Crystal  Space group  System  Functional  Remark  Electron band mass [m_e]
monoclinic BeAs2  C2/c, no. 15  ε_biax = +1.6% in the (001) plane, all other strains zero  PBEsol  doubtful: the gap is so narrow that the bands may be inverted  0.10
orthorhombic strontium zirconium selenide (SrZrSe3)  Pnma, no. 62  -  r²SCAN  -  0.55
monoclinic ordered SnSe0.5Te0.5  Cm, no. 8  -  HSE06  -  0.18
monoclinic C3H8ClNO4  P2_1/c, no. 14  2 GPa  LDA  -  1.36